DFT results

Calculations on CsZn4As3 (space group P4/mmm, No. 123) with DFT-LDA yield a DOS within ~0.2 eV of EF of 0.064 states/eV per atom.
With PBEsol+SOC, we obtain for TiFe2Al (space group P4/mmm, No. 123) a DOS within ~0.2 eV of EF of 1.130 states/eV per atom, a maximum local spin moment of 0.338 μ_B and a maximum absolute site-resolved orbital moment m_orb of 0.027 μ_B.
With DFT (PBEsol), we obtain for Ag2CdZn3Ga2S8 (space group P1, No. 1) (at p = 2 GPa) a hole effective mass (harmonic mean over directions) of 0.442 m0.
With HSE06 hybrid DFT, we obtain for TaPtSi (space group Pnma, No. 62) (biaxial ε∥ = -0.75%, (001) plane) an average volume per atom of 14.9 Å³/atom.
Calculations on BaIrRhO6 (space group P312) (at 2 GPa) with HSE06 hybrid DFT (remark: doubtful) yield a calculated band gap of 0.31 eV.
With SevenNet-0 (machine-learned potential), we obtain for BaSrLaNbO6 (space group Cm, No. 8) a lowest zone-centre optic mode frequency (negative when imaginary) of 13.75 cm⁻¹.
With SevenNet-0 (machine-learned potential), we obtain for YNiCu (space group Pmma, No. 51) (remark: doubtful: it relaxed to a cell whose proportions differ from the given one's by over 8%) a Voigt–Reuss–Hill shear modulus of 16.84 GPa, a VRH Young's modulus of 47.38 GPa, a Voigt-Reuss-Hill Poisson ratio ν_VRH of 0.407, a polycrystalline longitudinal elastic wave velocity vl of 4.000 km s⁻¹, a polycrystalline transverse sound velocity of 1.585 km s⁻¹ and a θD^el of 206.2 K.
Calculations on ordered HgS0.125Se0.875 (space group P3m1, No. 156) with AM05 (remark: doubtful: it includes the strain energy of another functional's geometry) yield a formation energy per atom of -0.27 eV atom⁻¹.
With HSE06@PBE, we obtain for Sb2O3 (space group Pccn) (-1.5% uniaxial strain along [001]) a calculated band gap of 2.78 eV. Experimentally, unstrained Sb2O3 (orthorhombic, Pccn) has an optical gap of 3.3 eV.
With r2SCAN meta-GGA, we obtain for Ca4Sb2S (space group I4/mmm, No. 139) an electron effective mass of 0.33 m0.
Calculations on Ru2CuAl4 (space group I4/mmm, No. 139) with r2SCAN meta-GGA yield a bulk modulus K of 143 GPa.
Calculations on Nb2CoAl3 (space group R-3m, No. 166) with SevenNet-l3i5 (machine-learned potential) (remark: without LO-TO splitting) yield a top zone-centre optical mode of 574 cm⁻¹.